RbCaSbBr6 (P312)
functional: DFT (PBEsol)
Hill-averaged shear modulus GH: 3.98 GPa
Young's modulus E in the Hill approximation: 10.62 GPa
elastic stiffness coefficient c11: 22.67 GPa
elastic stiffness coefficient c12: 13.56 GPa
elastic stiffness coefficient c13: 8.02 GPa

Bi2Si2O7 (C2/m)
functional: hybrid DFT (HSE06)
CBM effective mass: 0.73 m0